Simulation summary

We ran r2SCAN on PdPt<sub>5</sub>Ag<sub>2</sub> [Immm, No. 71] (ε_[001] = -1.6%, uniaxial) and found that its a-axis lattice constant is 5.566 Å, its lattice constant b is 5.590 Å, its lattice constant c is 7.982 Å, its density is 17.35 g/cm³, its ⟨d<sub>NN</sub>⟩ is 2.783 Å and its shortest bond length from Ag to its first coordination sphere is 2.783 Å.

We ran r2SCAN on HgTe [F-43m] and found that its a-axis lattice constant is 6.578 Å, its density is 7.660 g/cm³, its ⟨d<sub>NN</sub>⟩ is 2.848 Å, its shortest bond length from Hg to its first coordination sphere is 2.848 Å and its longest Hg–neighbour distance in the first coordination sphere is 2.848 Å. In the lab, it shows a = 6.429 Å (sphalerite, 298 K) and a density of 8.17 g/cm³.

When ordered In<sub>0.25</sub>Ga<sub>0.75</sub>N [Amm2, No. 38] (biaxially strained by -1% in the (001) plane) is calculated with r2SCAN, the a-axis lattice constant is 3.236 Å, the lattice constant b is 6.492 Å, the lattice constant c is 9.396 Å, the density is 6.392 g/cm³, the ⟨d<sub>NN</sub>⟩ is 1.966 Å and the shortest bond length from In to its first coordination sphere is 2.090 Å.

When CaY2SnN [P4/mmm] is calculated with r2SCAN, the a-axis lattice constant is 4.791 Å, the lattice constant c is 4.842 Å, the density is 5.238 g/cm³ and the ⟨d<sub>NN</sub>⟩ is 2.599 Å.

We ran PBEsol on NaLaSn<sub>2</sub>O<sub>6</sub> [R3, No. 146] and found that its a-axis lattice constant is 5.681 Å, its lattice constant c is 13.77 Å, its density is 6.411 g/cm³, its ⟨d<sub>NN</sub>⟩ is 2.114 Å and its avg. distance from Sn to its 6 NNs is 2.060 Å.

When Ca<sub>4</sub>PCl<sub>5</sub> [C2/m, No. 12] (ε_[100] = +2%, uniaxial) is calculated with r2SCAN, the a-axis lattice constant is 17.85 Å, the lattice constant b is 4.091 Å, the lattice constant c is 7.977 Å, the density is 2.197 g/cm³, the ⟨d<sub>NN</sub>⟩ is 2.792 Å and the shortest bond length from Ca to its first coordination sphere is 2.729 Å.

When ordered Mg<sub>0.25</sub>Zn<sub>0.75</sub>S<sub>0.75</sub>Se<sub>0.25</sub> [Amm2, No. 38] is calculated with r2SCAN, the a-axis lattice constant is 3.905 Å, the lattice constant b is 7.822 Å, the lattice constant c is 11.06 Å, the density is 3.888 g/cm³, the ⟨d<sub>NN</sub>⟩ is 2.358 Å and the shortest bond length from Se to its first coordination sphere is 2.444 Å.

When CsWBr<sub>6</sub> [R-3m, No. 166] is calculated with r2SCAN, the a-axis lattice constant is 10.24 Å, the lattice constant c is 9.235 Å, the density is 4.731 g/cm³, the ⟨d<sub>NN</sub>⟩ is 2.651 Å, the shortest bond length from W to its first coordination sphere is 2.491 Å and the longest W–neighbour distance in the first coordination sphere is 2.491 Å.

We ran r2SCAN on SnGeSi<sub>4</sub> [P3m1, No. 156] and found that its a-axis lattice constant is 4.002 Å, its lattice constant c is 9.844 Å, its density is 3.693 g/cm³, its ⟨d<sub>NN</sub>⟩ is 2.410 Å, its shortest bond length from Si to its first coordination sphere is 2.342 Å and its longest Si–neighbour distance in the first coordination sphere is 2.592 Å.

We ran HSE06 on ordered Mg<sub>1.5</sub>Zn<sub>0.5</sub>SiO<sub>4</sub> [Cm, No. 8] (ε_[001] = +2%, uniaxial) and found that its a-axis lattice constant is 9.342 Å, its lattice constant b is 2.751 Å, its lattice constant c is 9.603 Å, its density is 4.339 g/cm³, its ⟨d<sub>NN</sub>⟩ is 1.855 Å and its shortest bond length from Si to its first coordination sphere is 1.718 Å.

When Nb<sub>5</sub>Ni [Cmmm, No. 65] (biaxially strained by +1% in the (001) plane) is calculated with r2SCAN, the a-axis lattice constant is 4.617 Å, the lattice constant b is 13.45 Å, the lattice constant c is 3.271 Å, the density is 8.554 g/cm³, the ⟨d<sub>NN</sub>⟩ is 2.732 Å and the shortest bond length from Ni to its first coordination sphere is 2.729 Å.

We ran r2SCAN on ordered Cs<sub>0.5</sub>Rb<sub>0.5</sub>TlHgS<sub>2</sub> [P2, No. 3] (biaxially strained by +1% in the (001) plane) and found that its a-axis lattice constant is 7.500 Å, its lattice constant b is 5.838 Å, its lattice constant c is 8.085 Å, its density is 5.427 g/cm³, its ⟨d<sub>NN</sub>⟩ is 2.674 Å and its shortest bond length from Hg to its first coordination sphere is 2.342 Å.

When KLa<sub>2</sub>NbO<sub>6</sub> [C2/m, No. 12] (biaxially strained by +1% in the (001) plane) is calculated with HSE06, the a-axis lattice constant is 12.87 Å, the lattice constant b is 5.837 Å, the lattice constant c is 8.847 Å, the density is 5.268 g/cm³, the ⟨d<sub>NN</sub>⟩ is 2.128 Å and the shortest bond length from K to its first coordination sphere is 2.645 Å.

When NbWMo<sub>2</sub> [P4/mmm, No. 123] is calculated with r2SCAN, the a-axis lattice constant is 4.512 Å, the lattice constant c is 3.190 Å, the density is 11.98 g/cm³ and the ⟨d<sub>NN</sub>⟩ is 2.763 Å.

We ran PBEsol on CdAl<sub>4</sub>As<sub>4</sub>S [R3m, No. 160] (biaxially strained by -0.5% in the (10-10) plane) and found that its a-axis lattice constant is 4.030 Å, its lattice constant c is 49.22 Å, its density is 3.990 g/cm³, its ⟨d<sub>NN</sub>⟩ is 2.424 Å, its shortest bond length from Cd to its first coordination sphere is 2.545 Å and its longest Cd–neighbour distance in the first coordination sphere is 2.560 Å.

We ran r2SCAN+D3(BJ) on La₂AsBr₂ [No. 12] and found that its a-axis lattice constant is 7.474 Å, its lattice constant b is 4.321 Å, its lattice constant c is 10.04 Å, its density is 5.249 g/cm³, its ⟨d<sub>NN</sub>⟩ is 3.041 Å and its avg. distance from As to its 6 NNs is 3.009 Å.

We ran PBEsol on Ag<sub>4</sub>Cu [Fmmm, No. 69] (remark: doubtful: the k-mesh, or the interpolation on it, may be too coarse) and found that its a-axis lattice constant is 4.024 Å, its lattice constant b is 4.037 Å and its lattice constant c is 19.22 Å.

When ordered Mg<sub>0.5</sub>Zn<sub>0.5</sub>Te [R3m, No. 160] is calculated with r2SCAN, the a-axis lattice constant is 4.436 Å, the lattice constant c is 21.90 Å, the density is 4.604 g/cm³, the ⟨d<sub>NN</sub>⟩ is 2.689 Å, the shortest bond length from Zn to its first coordination sphere is 2.654 Å and the longest Zn–neighbour distance in the first coordination sphere is 2.694 Å.

When KNa<sub>2</sub>Au<sub>3</sub>SbP [R3m, No. 160] (biaxially strained by -1.6% in the (0001) plane) is calculated with r2SCAN, the a-axis lattice constant is 5.790 Å, the lattice constant c is 20.29 Å, the density is 7.011 g/cm³, the ⟨d<sub>NN</sub>⟩ is 2.773 Å, the shortest bond length from Sb to its first coordination sphere is 2.717 Å and the longest Sb–neighbour distance in the first coordination sphere is 2.717 Å.

We ran r2SCAN on Ga2PSb [P-4m2] and found that its a-axis lattice constant is 4.090 Å, its lattice constant c is 5.808 Å, its density is 4.993 g/cm³ and its ⟨d<sub>NN</sub>⟩ is 2.468 Å.

We ran HSE06 on Mg₃SSeTe [No. 44] and found that its a-axis lattice constant is 4.277 Å, its lattice constant b is 4.280 Å, its lattice constant c is 17.88 Å, its density is 3.162 g/cm³, its ⟨d<sub>NN</sub>⟩ is 2.568 Å and its avg. distance from Mg to its 4 NNs is 2.611 Å.

When NaCrTiS4 [Cm] (at 2.5 GPa) is calculated with HSE06, the a-axis lattice constant is 13.48 Å, the lattice constant b is 3.455 Å, the lattice constant c is 5.864 Å, the density is 3.076 g/cm³, the ⟨d<sub>NN</sub>⟩ is 2.426 Å and the shortest bond length from Cr to its first coordination sphere is 2.387 Å.

We ran r2SCAN on ScPtNiCu [Pmmm] and found that its a-axis lattice constant is 3.684 Å, its lattice constant b is 3.862 Å, its lattice constant c is 3.921 Å, its density is 10.78 g/cm³ and its ⟨d<sub>NN</sub>⟩ is 2.669 Å.

When HfZr<sub>2</sub>N [C2, No. 5] (ε_[100] = -0.5%, uniaxial) is calculated with r2SCAN, the a-axis lattice constant is 5.581 Å, the lattice constant b is 9.810 Å, the lattice constant c is 5.250 Å, the density is 8.665 g/cm³, the ⟨d<sub>NN</sub>⟩ is 2.247 Å and the shortest bond length from Hf to its first coordination sphere is 2.232 Å.